Computed values

formation of Ta(NH)* and HN(CH₃)₂* from Ta(HN(CH₃)₂)(NH)* on the N-terminated (101̄1) facet of ε-phase TaN / rev-vdW-DF2 / magnitude of the TS imaginary frequency with the slab atoms held fixed 160 cm^-1 / q_ads(TS), net Bader charge -0.21 e